{"compound": "B2 Ca1 O6 Y1", "space_group": "R-3", "system": "in the unit cell of BaYB2O6", "method": "PBEsol", "lowest optical phonon at the zone centre (negative if imaginary) [cm⁻¹]": 91.71}
{"compound": "Cu2 Se3 Sn1 Te1 Zn1", "space_group": "Cm", "system": "+1.2% (001) biaxial strain", "method": "PET-MAD-S 1.6 (machine-learned potential)", "lowest optical phonon at the zone centre (negative if imaginary) [cm⁻¹]": 60.00}
{"compound": "Al1 Mo2 Ru3", "space_group": "Cmmm", "method": "PBEsol", "lowest optical phonon at the zone centre (negative if imaginary) [cm⁻¹]": -42.65}
{"compound": "Nb1 Se2 Te2 Zr1", "space_group": "P2/m", "method": "rev-vdW-DF2", "lowest optical phonon at the zone centre (negative if imaginary) [cm⁻¹]": 91.94}
{"compound": "Hf6Ga2C", "space_group": "P4/mmm", "system": "on the lattice of Ti6Ga2C", "method": "PBEsol", "lowest optical phonon at the zone centre (negative if imaginary) [cm⁻¹]": 101.1}
{"compound": "Al2 Ir2 Ni1 Pt1", "space_group": "P4mm", "method": "HSE06", "lowest optical phonon at the zone centre (negative if imaginary) [cm⁻¹]": 88.29}
{"compound": "Ta2WSiC4", "space_group": "P3m1", "system": "-1.6% biaxial strain in the (0001) plane", "method": "MACE-MPA-0 (machine-learned potential)", "lowest optical phonon at the zone centre (negative if imaginary) [cm⁻¹]": 35.08}
{"compound": "hexagonal MnCoGe", "system": "under uniaxial strain of -3% in the [11-20] direction", "method": "SevenNet-0 (machine-learned potential)", "lowest optical phonon at the zone centre (negative if imaginary) [cm⁻¹]": -89.21}
{"compound": "Ag1 Au1 I2", "space_group": "C2/m", "method": "B1WC", "lowest optical phonon at the zone centre (negative if imaginary) [cm⁻¹]": -33.54}
{"compound": "F2 O2 Pd1", "space_group": "P-1", "method": "rVV10", "lowest optical phonon at the zone centre (negative if imaginary) [cm⁻¹]": 123.9}
{"compound": "silicon(IV) sulfide", "space_group": "Pnnm", "method": "PBEsol", "lowest optical phonon at the zone centre (negative if imaginary) [cm⁻¹]": -87.73}
{"compound": "Bi1 Pt1 Te1", "space_group": "Pmn21", "method": "r2SCAN", "lowest optical phonon at the zone centre (negative if imaginary) [cm⁻¹]": 54.85}